triclinic Si$_{5}$Ge$_{7}$N$_{16}$ (P1, no. 1) | r²SCAN (remark: doubtful) | hole mass (harmonic mean over directions) 1.442 m_e